* Hf4Se3S5 (Cm), free-standing 2D crystal, 1 layer: HSE06@PBE computed minimum direct band gap 1.570 eV